DFT results

rev-vdW-DF2 run on α-cristobalite SiO2(101) surface with 4.9 single silanol groups per nm², band of the Si-O stretch of O bonded to La and Si (the higher in wavenumber of 2 such; one mode per cell) at the reacting site before the step La-O-H* + HfCl4 → La-O-HfCl3* + HCl (earlier: LaCp3 binds at O-H and loses Cp as CpH, then H2O replaces the grafted group's Cp with OH, releasing CpH (twice)), cell area 1.6 nm² (remark: such values missed their lab check in r2SCAN+rVV10; other bonds also changed, which the equation doesn't show) finished: ω_harm = 1051 cm^-1